Mg2Rh [I4/mmm]
functional: RPBE
remark: not checked against measurements
squared Drude plasma energy (along a): 23.5 eV²
squared Drude plasma energy (along c): 36.3 eV²

CaAg2Ge2 [I4/mmm]
functional: r²SCAN
remark: not checked against measurements
squared Drude plasma energy (along a): 24.4 eV²
squared Drude plasma energy (along c): 38.9 eV²